At the rev-vdW-DF2 level, Mo(NH)Br3* → MoBr3* + NH* on the Mo/N-terminated β-Mo2N(001) surface (remark: a reactant or product has no intact minimum) shows a Mo-N distance in the transition state (breaking bond) of 2.96 Å, a magnitude of the transition state's imaginary frequency (rigid slab) of 79 cm-1, a net Bader charge on the adsorbate in the transition state of -1.53 e and a zero-point correction to the forward barrier of -0.03 eV.